Simulation summary

At the r2SCAN+rVV10 level, Ba2(H2PO3)2(C2O4) [C2/c] shows an E_f of -1.97 eV per atom.